## Sn3InSb [Imma, no. 74]
r2SCAN+rVV10 results
ρ_calc: 7.24 g/cc
energy relative to the most stable decomposition products: 117 meV/atom
cohesive energy: 3.13 eV atom⁻¹
DOS at the Fermi level: 0.45 per eV per atom

## WBeZn2N4 [I-4, no. 82]
r2SCAN results
ρ_calc: 7.20 g/cc
energy relative to the most stable decomposition products: 14 meV/atom
cohesive energy: 4.82 eV atom⁻¹